Simulation summary

formula & case & method & remark & result \\
\hline
amorphous Al2O3 with 7.2 OH per nm² & reaction O-[C3H9Si]* + Ru(EtCp)2 → O-Ru(EtCp)* + [C3H9Si]EtCp (Ru(EtCp)2 = bis(ethylcyclopentadienyl)ruthenium) at a full inhibitor layer of (dimethylamino)trimethylsilane (bound by SiMe3(NMe2) + H* → SiC3H9* + C2H7N; 2.7 per nm²), 1.11 nm² cell, gas at 10 Pa & transition-state theory on HSE06-D3(BJ)//r2SCAN+rVV10 & not checked against measurements; a higher saddle may lie on the way; from a constrained structure, not a true saddle; one patch of a glass that a learned potential made; the slab has a lower form; with estimated vibrations & log10 of the forward rate constant from the adsorbed state (s⁻¹) at 250 °C -31.4 \\
clean (110) facet of W & reaction [C5H14NSi]* + Hf(NMe2)4 → NMe2* + [C5H14NSi]Hf(NMe2)3* (Hf(NMe2)4 = tetrakis(dimethylamido)hafnium) at a full inhibitor layer of (dimethylamino)trimethylsilane (bound by SiMe3(NMe2) → SiC5H14N* + ½ H2; 2.0 per nm²), 1.48 nm² slab cell, gas phase at 10 Pa & transition-state theory on optB88-vdW//r2SCAN+rVV10 & not checked against measurements; with estimated vibrations & log10 of the forward rate constant from the adsorbed state (s⁻¹) at 250 °C -14.7 \\
clean TiN(100) & reaction [C6H4N3]* + MoO2Cl2 → Cl* + [C6H4N3]MoO2Cl* at a full inhibitor layer of benzotriazole (bound by benzotriazole → C6H4N3* + ½ H2; 5.0 per nm²), less one molecule per cell,, 1.78 nm² slab cell, gas phase at 10 Pa & transition-state theory on rev-vdW-DF2//r2SCAN+rVV10 & not checked against measurements; an unconfirmed saddle; its electronic state is in doubt; with estimated vibrations & log10 of the forward rate constant from the adsorbed state (s⁻¹) at 400 °C -2.6 \\
amorphous SiO₂ with a methylated surface, used as a model of SiOCH, having 2.8 Si-CH₃ and 1.4 OH per square nanometer & reaction O-[C3H9Si]* + AlEt3 → O-AlEt2* + [C3H9Si]Et (AlEt3 = triethylaluminium) at a full inhibitor layer of (dimethylamino)trimethylsilane (bound by SiMe3(NMe2) + H* → SiC3H9* + C2H7N; 0.7 per nm²), 1.45 nm² slab cell, gas phase at 10 Pa & transition-state theory on optB88-vdW//r2SCAN+rVV10 & not checked against measurements; one patch of a glass that a learned potential made; the slab may have a lower form; with estimated vibrations & log10 of the forward rate constant from the adsorbed state (s⁻¹) at 250 °C -5.1 \\
amorphous Si3N4 with 4.3 NH2 and 4.3 NH per nm² & reaction [C6H4N3]* + Ru(EtCp)2 → EtCp* + [C6H4N3]Ru(EtCp) (Ru(EtCp)2 = bis(ethylcyclopentadienyl)ruthenium) at a full inhibitor layer of benzotriazole (bound by benzotriazole + NH2* → C6H4N3* + NH3; 3.4 per nm²), less one molecule per cell,, 1.16 nm² cell, gas at 10 Pa & transition-state theory on ωB97M-V//r2SCAN+rVV10 & not checked against measurements; from a constrained structure, not a true saddle; its edge-sharing tetrahedra may be unusually reactive; one patch of a glass that a learned potential made; the slab has a lower form; with estimated vibrations & log10 of the forward rate constant from the adsorbed state (s⁻¹) at 250 °C -40.6 \\
a-HfO₂ (6.7 OH/nm²) & reaction [C5H7O2]* + Hf(MeCp)2Me(OMe) → Me* + [C5H7O2]Hf(MeCp)2(OMe)* (Hf(MeCp)2Me(OMe) = methoxo(methyl)bis(methylcyclopentadienyl)hafnium) at a full inhibitor layer of acetylacetone (enol) (bound by Hacac + OH* → C5H7O2* + H2O; 3.3 per nm²), less one molecule per cell,, 1.19 nm² slab cell, gas phase at 10 Pa & transition-state theory on optB88-vdW//r2SCAN+rVV10 & not checked against measurements; one patch of a glass that a learned potential made; with estimated vibrations & log10 of the forward rate constant from the adsorbed state (s⁻¹) at 250 °C -12.8 \\
clean (111) facet of Cu & reaction AlMe3 → AlMe2* + Me* (AlMe3 = trimethylaluminium) at a full inhibitor layer of butanethiol (bound by BuSH → C4H9S* + ½ H2; 6.1 per nm²), less one molecule per cell,, 1.48 nm² slab cell, gas phase at 10 Pa & transition-state theory on rev-vdW-DF2//r2SCAN+rVV10 & not checked against measurements; from a constrained structure, not a true saddle; the top may be a constrained point on the way into the layer; with estimated vibrations & log10 of the forward rate constant from the adsorbed state (s⁻¹) at 250 °C 7.9 \\
clean (0001) facet of Ru & reaction [C2H3O2]* + HfCp(NMe2)3 → NMe2* + [C2H3O2]Hf(C5H5)(NMe2)2* (HfCp(NMe2)3 = (cyclopentadienyl)tris(dimethylamido)hafnium) at a full inhibitor layer of acetic acid (bound by AcOH → C2H3O2* + ½ H2; 7.6 per nm²), less one molecule per cell,, 1.57 nm² slab cell, gas phase at 10 Pa & transition-state theory on optB88-vdW//r2SCAN+rVV10 & not checked against measurements; from a constrained structure, not a true saddle; with estimated vibrations & log10 of the forward rate constant from the adsorbed state (s⁻¹) at 250 °C -29.4 \\